Computed values

According to r2SCAN meta-GGA, hexagonal VGe₂ in No. 180 has a volume of 14.5 Å³/atom. At the r2SCAN0 level, tetragonal Ba₁₁Sr₄ScO₁₆ in No. 139 shows a volume of 19.2 Å³/atom. At the HSE06+D3 level, orthorhombic Tl₃TaSe₂S₂ in No. 42 shows a volume of 28.3 Å³/atom. At the HSE06 hybrid DFT level, trigonal Sr₆N₃Cl₂F in No. 164 shows a volume of 21.6 Å³/atom. At the r2SCAN meta-GGA level, Zr2NbAlB8 in P6/mmm shows a volume of 9.6 Å³/atom. At the r2SCAN meta-GGA level, orthorhombic SrDyCuSe₃ in No. 62 shows a volume of 24.5 Å³/atom. At the r2SCAN meta-GGA level, tetragonal Ir₅Pt in No. 123 shows a volume of 14.4 Å³/atom. According to r2SCAN meta-GGA, Cu2MgGeTe4 in I-42m has a volume of 28.4 Å³/atom.